MgZnO2 in space group Pmc2₁ doped to 2.6×10²¹ cm⁻³ with Sb on the Zn sublattice (12.5% of sites), ordered-alloy crystal, periodically repeated neutral dopant, fixed undoped r2SCAN cell, mirror-only (m) site, no spin–orbit coupling by DFT (r2SCAN) (remark: not checked against measurements; the host is distorted throughout the cell; another form is close in energy, and other methods may prefer it) => mean energy of the minority-spin Sb p level in the conduction band (above the valence band edge) 4.76 eV, bottom of the minority-spin Sb p level in the conduction band (above the valence band edge) 3.77 eV, top of the minority-spin Sb p level in the conduction band (above the valence band edge) 6.33 eV, filling of the minority-spin Sb p level in the conduction band 0.0 %, share on Sb of the minority-spin Sb p level in the conduction band 41 %